compound; symmetry; system; theory; remark; ¹⁷⁷Hf isotropic hyperfine parameter a_iso [MHz]; ¹⁷⁷Hf anisotropic hyperfine parameter b (A∥ = a + 2b) [MHz]
monoclinic HfO2; P21/c; C on O's site next to Ta on Hf's site, charge -2, spin 1/2, on the O site with 4 Hf at a mean 2.20 Å, about C1 symmetry, nucleus: Hf with 7 O at 2.05 to 2.27 Å, 3.4 Å from the atom with the most spin; PBEsol on HSE06 geometries; "hardly checked against measurements for such a metal; the isotropic part lacks core polarization"; 11.0; -0.46